r2SCAN+rVV10 predicts that adsorbed Co cluster of size n = 3 on Mo(110) (lowest-energy structure found, unreacted with the surface) (remark: this method missed its lab check; its magnetic state differs between methods; the reference is hcp Co, though this method puts fcc lower) has an E_form per atom (vs. bulk metal) of 0.47 eV.
HSE06 on r2SCAN geometries gives slip by 1/2[1-10] on (111) in cubic zinc telluride (ZnTe) in #216 (on the shuffle plane, 3% out-of-plane stretch, constant-stress work term included) (remark: not checked against measurements) an unstable stacking-fault energy, also relaxed sideways of 677 mJ/m².
DFT (r2SCAN) predicts that Sc/W co-doped tetragonal HfO2 (P42/nmc) with 6.25% Sc and 3.12% W on the cation sites (relaxed lattice parameters and positions (zero stress), one Hf29Sc2WO64 SQS, no configurational averaging) (remark: the same calculation in r2SCAN+rVV10 missed its lab check; the tetragonal cell is distorted, and is tetragonal only on average; linear only in small fields; functionals disagree widely) has a direction-averaged clamped-strain static permittivity of 30.8, a minimum principal static dielectric constant (clamped, constant strain) of 17.7, an intermediate principal component of the static permittivity tensor (clamped) of 33.4 and an ε_max^S (static, largest principal value) of 41.2.
HSE06 on r2SCAN geometries gives Ca on In's site at the I2 stacking fault on (0001) in InN in P63mc (charge -1) (remark: not checked against measurements) a dopant segregation energy at the site closest to the fault plane, taken from the side of the polar fault with the lower dopant energy, negative values meaning segregation is favored of 0.121 eV and a dopant segregation energy at the most favorable site near the fault, taken from the side of the polar fault with the lower dopant energy, negative values meaning segregation is favored of 0.049 eV.